Computed values

[GGA-PBEsol] (11-20) CNTa2 surface [P3m1], 6.5-Å-thick slab: surface energy σ = 1.79 J/m2
[GGA-PBE] Ta2O5 [Cmmm], (010) surface, 6.5 Å film (remark: doubtful: it includes the strain energy of another functional's geometry): surface energy σ = 0.64 J/m2